First-principles data

| formula | space group | functional | remark | result |
|---|---|---|---|---|
| Ga₃Ge₂IrLa₃ | P-62m | r²SCAN | - | average Bader charge of La 1.41 e; average Bader charge of Ir -1.52 e; average Bader charge of Ga -0.01 e; average Bader charge of Ge -1.34 e |
| Cl₆I₅Sb | P-1 | r²SCAN+rVV10 shifted to the HSE06 gap | - | long-wavelength limit of the optical refractive index n∞ 2.21; optical permittivity ε_opt 4.89; index of refraction n for 589 nm light 2.47; optical birefringence (λ → ∞) 0.688; birefringence (λ = 589 nm) 0.934; direct absorption onset at α = 1 μm⁻¹ 2.03 eV |
| AcGaS₃ | C2/m | r²SCAN+rVV10 | - | energy spacing of the two uppermost valence bands 0.02 eV |
| AsNiSe | Pca2₁ | r²SCAN | - | DOS(EF) 0.54 per eV per atom |
| B₂Ir₂Pt | I4/mmm | r²SCAN | - | interband contribution to ε2 at 3 eV 12; interband contribution to ε2 at 5 eV 9.7 |
| CaAu3In2 | P6/mmm | r²SCAN | - | mean atomic volume 22 A^3/atom |
| AgAuBi6 | R-3 | r²SCAN+rVV10 | - | interband contribution to ε2 at 3 eV 13; interband contribution to ε2 at 5 eV 3.8 |
| Ga₃Mg₄Pd | P4/mmm | r²SCAN | - | stiffness matrix element C11 111 GPa; stiffness matrix element C12 24.2 GPa; stiffness matrix element C13 62.3 GPa; stiffness matrix element C33 64.6 GPa; stiffness matrix element C44 42.7 GPa; stiffness matrix element C66 2.5 GPa |
| S₄SiY₅ | I4/m | r²SCAN | - | Y-4d N(EF) per eV per Y atom 0.55; Si-3p N(EF) per eV per Si atom 0.14; S-3p N(EF) per eV per S atom 0.064 |
| CuMgSn | P6₃mc | r²SCAN | - | average QTAIM atomic volume of Mg 6.7 Å³; average QTAIM atomic volume of Cu 20.4 Å³; average QTAIM atomic volume of Sn 31.2 Å³ |
| elpasolite F₆NaRb₂Y | - | r²SCAN + SOC | - | spin splitting of the valence band 0.00 meV; valence-band spin-splitting strength αv 0.00 eV Å; spin splitting of the conduction band 0.00 meV; k-linear conduction-band spin-splitting coefficient 0.00 eV Å |
| Cu₂Ga₄Mg | C2/m | r²SCAN | - | average QTAIM atomic volume of Mg 6.7 Å³; average QTAIM atomic volume of Cu 14.3 Å³; average QTAIM atomic volume of Ga 18.9 Å³ |
| NaPmS₂ | R-3m | r²SCAN | - | NN Pm–S separation 2.83 Å; NN Na–S separation 2.95 Å |
| Sb₅Se | Imm2 | r²SCAN+rVV10 | - | average Bader charge of Sb 0.12 e; average Bader charge of Se -0.60 e |
| Ba6TeSe2S3 | C2/m | r²SCAN+rVV10 | - | bulk-to-shear modulus ratio 1.74; longitudinal speed of sound 3.94 km/s; transverse elastic wave velocity vt 2.25 km/s; average sound velocity 2.50 km/s; T_Debye 226 K; κL,min 0.44 W/(m K) |
| B₂MnO₆Sr | R-3 | r²SCAN+U | - | first-order pressure coefficient of the electronic gap 37.6 meV/GPa; calculated hydrostatic deformation potential of the gap (dE_g/dlnV) -4.39 eV; calculated direct band gap deformation potential ∂Eg,dir/∂ln V -4.64 eV; volume dependence of the magnetic moment, ∂ln m/∂ln V 0.40; bulk modulus −V(∂P/∂V) 117 GPa |
| Ag₄Au₅ | I4/mmm | r²SCAN | - | interband contribution to ε2 at 0.5 eV 65; interband contribution to ε2 at 0.75 eV 20; interband contribution to ε2 at 1 eV 7.9; interband contribution to ε2 at 1.25 eV 4.1; interband contribution to ε2 at 1.5 eV 2.4; interband contribution to ε2 at 2 eV 1.6 |
| Lu₂O₂Se | P6₃/mmc | r²SCAN | - | E_above_hull 0.0 meV atom⁻¹; atomisation energy per atom 6.73 eV per atom; ρ 9.44 g/cm3 |
| BrCuF₆Rb₂ | I4/mmm | r²SCAN | - | basal-plane hole effective mass 4.3 m0; hole effective mass along c 8.2 m0 |
| Ag₂CdSeSiTe₃ | Cm | r²SCAN+rVV10 | - | stiffness matrix element C46 -0.1 GPa |
| CuIn₃Sr₄ | Pmm2 | r²SCAN | - | width of the energy range where the principal components of Re ε differ in sign 0.11 eV; average interband contribution to Im(ε) in the 800–2500 nm range 25 |
| B₄PdSc | Pbam | r²SCAN | - | intraband plasma frequency 2.99 eV; square root of the mean-square Fermi velocity 3.30 ×10⁵ m/s; ρλ 19.4 ×10⁻¹⁶ Ω m²; smallest principal plasma frequency 2.20 eV; largest principal plasma frequency 3.78 eV; product of resistivity and electron mean free path along the most favourable axis 12.5 ×10⁻¹⁶ Ω m² |
| TiSiAs | P4/nmm | r²SCAN | metallic, and in good metals electrons carry most of the heat | bulk-to-shear modulus ratio 1.33; longitudinal speed of sound 7.12 km/s; transverse elastic wave velocity vt 4.36 km/s; average sound velocity 4.82 km/s; T_Debye 573 K; κL,min 1.4 W/(m K) |
| F₇RbSb₂ | P2₁/c | r²SCAN+rVV10 | - | bulk-to-shear modulus ratio 2.30; longitudinal speed of sound 2.93 km/s; transverse elastic wave velocity vt 1.54 km/s; average sound velocity 1.72 km/s; T_Debye 199 K; κL,min 0.51 W/(m K) |
| Cu₅SiZn₂ | I4/mmm | r²SCAN | - | unscreened intraband plasma energy 8.07 eV; lowest unscreened intraband plasma energy over electric-field directions 8.01 eV; plasmonic figure of merit −ε′/ε″ at 633 nm 0.73; solar absorptivity of the opaque material 25 %; visible light transmission (VLT) through a 10 nm film 30 %; average interband contribution to Im(ε) in the 800–2500 nm range 17 |
| SnSr₆Zn₂ | Immm | r²SCAN | - | smallest zinc–zinc separation d_min 2.50 Å; NN Sr–Zn separation 3.27 Å; NN Sr–Sn separation 3.52 Å |
| SrMgCr2O8 | P-3m1 | r²SCAN | - | principal component of the electric field gradient at the strontium site -11.1 ×10²¹ V/m²; EFG asymmetry parameter η at the Sr site 0.00; magnitude of the Sr quadrupole coupling constant 81.8 MHz; highest NQR transition frequency for Sr 13.6 MHz; principal component of the electric field gradient at the magnesium site -0.65 ×10²¹ V/m²; EFG asymmetry parameter η at the Mg site 0.00 |
| CePb₂S₄ | Pbam | r²SCAN+rVV10 | - | number of electrons in occupied 6s states per Pb atom 1.9; mean energy of the filled lead 6s states measured from the valence band edge -6.81 eV; number of electrons in occupied 6p states per Pb atom 1.5; number of electrons in occupied 5d states per Ce atom 2.1; number of electrons in occupied 4f states per Ce atom 1.0; mean energy of the filled cerium 4f states measured from the valence band edge -1.14 eV |
| C₁₈H₈BrClF₂O₃ | P-1 | r²SCAN+rVV10 shifted to the HSE06 gap | - | direct absorption onset at α = 1 μm⁻¹ 2.94 eV; calculated energy difference ΔE (absorption onset minus band gap) 0.05 eV; direct absorption onset at α = 10 μm⁻¹ 3.27 eV; optical absorption coefficient for vertical transitions at a wavelength of 589 nm 0.00 per μm; photovoltaic efficiency limit of a 0.5 μm film from direct optical transitions 5.3 % |
| C₅H₅NICl | P-1 | r²SCAN+rVV10 shifted to the HSE06 gap | - | calculated energy difference ΔE (absorption onset minus band gap) 0.08 eV; direct absorption onset at α = 10 μm⁻¹ 3.97 eV; optical absorption coefficient for vertical transitions at a wavelength of 589 nm 0.00 per μm; photovoltaic efficiency limit of a 0.5 μm film from direct optical transitions 11.4 % |
| EuPSn | P4/nmm | r²SCAN+rVV10 | - | L* (CIELAB colour) 69; a* coordinate in CIELAB color space 2; colour coordinate b* 2; CIELAB chroma C* 3 |
| Nb₃Ta₂W | Cmmm | r²SCAN | - | L* (CIELAB colour) 77; a* coordinate in CIELAB color space 0.00; colour coordinate b* 0.00; CIELAB chroma C* 1 |